Computed values

According to r2SCAN + one-dimensional multiphonon theory with HSE06 coupling, aluminum at the zinc position neighboring a vacancy on the gallium sublattice in ZnGaInO4 (space group P2/m, No. 10) (cation-ordered structure, total magnetic moment 1 μB for q = -1 and 0 μB for q = -2) (remark: one charge is never the lowest (negative U); the same atoms are lower as another defect; such values missed their lab check badly, and real capture can be far faster) has a direct multiphonon electron capture cross-section at 300 K, charge state -1 of 2.9e-19 cm².
According to r2SCAN + one-dimensional multiphonon theory with HSE06 coupling, rhenium at the gallium position in monoclinic Ga2O3 (Ga site surrounded by 6 O atoms averaging 2.00 Å away, m_tot(q = +2) = 2 μB, m_tot(q = +1) = 3 μB) (remark: the host also self-traps holes; from an extrapolated curve; other routes probably dominate; the repulsion is overstated; such values missed their lab check badly, and real capture can be far faster) has a direct multiphonon hole capture cross-section at 300 K, charge state +1 of 1.1e-22 cm².
According to HISS + one-dimensional multiphonon theory with HSE06 coupling, the carbon self-interstitial neighboring the carbon self-interstitial in 4H-SiC (net magnetization 0 μB (q = +2), 1 μB (q = +1)) (remark: from an extrapolated curve; other routes probably dominate; such values missed their lab check badly, and real capture can be far faster) has a direct multiphonon electron capture cross-section at 300 K, charge state +2 of 8.1e-23 cm².
At the DD-r2SCAN + one-dimensional multiphonon theory with HSE06 coupling level, a vacancy of O next to interstitial H in α-quartz SiO2 (space group P3221) (net spin 0 μB at charge +1 and 1 μB at charge 0) (remark: one charge is never the lowest (negative U); one vibration describes it poorly; from an extrapolated curve; near or past the s-wave limit, so it only shows fast capture; such values missed their lab check badly, and real capture can be far faster) shows a direct multiphonon electron capture cross-section at 300 K, charge state +1 of 4.2e-13 cm².
According to r2SCAN + one-dimensional multiphonon theory with HSE06 coupling, a vacancy on the yttrium sublattice in cubic Y2O3 (space group Ia-3, No. 206) (Y site surrounded by 6 O atoms averaging 2.28 Å away, m_tot(q = 0) = 1 μB, m_tot(q = -1) = 0 μB) (remark: one charge is never the lowest (negative U); the host also self-traps holes; from an extrapolated curve; near or past the s-wave limit, so it only shows fast capture; such values missed their lab check badly, and real capture can be far faster) has a direct multiphonon hole capture cross-section at 300 K, charge state -1 of 4.7e-14 cm².
At the r2SCAN + one-dimensional multiphonon theory with HSE06 coupling level, carbon at the oxygen position in monoclinic ZrO2 (space group P21/c, No. 14) (O site surrounded by 4 Zr atoms averaging 2.21 Å away, m_tot(q = -1) = 1 μB, m_tot(q = -2) = 0 μB) (remark: one charge is never the lowest (negative U); the host also self-traps holes; from an extrapolated curve; other routes probably dominate; such values missed their lab check badly, and real capture can be far faster) shows a direct multiphonon hole capture cross-section at 300 K, charge state -2 of 1.6e-20 cm².
At the HSE06 + one-dimensional multiphonon theory level, Ca on Al's site next to interstitial H in wurtzite AlN (space group P63mc) (net spin 0 μB at charge 0 and 1 μB at charge -1, in a metastable form at charge -1) (remark: one charge is never the lowest (negative U); one vibration describes it poorly; other routes probably dominate; such values missed their lab check badly, and real capture can be far faster) shows a direct multiphonon hole capture cross-section at 300 K, charge state -1 of 6.8e-20 cm², a direct multiphonon hole capture cross-section at 150 K, charge state -1 of 7.3e-20 cm², a direct multiphonon hole capture cross-section at 450 K, charge state -1 of 1.3e-19 cm², a nonradiative hole capture coefficient at 300 K, direct multiphonon emission, for a centre initially in charge state -1 of 6.3e-13 cm³/s and a local Arrhenius activation energy of the cross-section for capturing a hole at charge -1, near 300 K of 0.02 eV.
According to DD-r2SCAN + one-dimensional multiphonon theory with HSE06 coupling, carbon in an interstitial position in cubic GaAs (net magnetization 2 μB (q = 0), 1 μB (q = -1)) (remark: the spin is unsure; one vibration describes it poorly; such values missed their lab check badly, and real capture can be far faster) has a direct multiphonon electron capture cross-section at 300 K, charge state 0 of 7.8e-17 cm².